Calculated properties

Formula  Space group  Functional  Lowest optical phonon frequency at Γ (imaginary shown as negative) [cm^-1]
TiNbSi  #189  PET-OMat-S (machine-learned potential)  163.6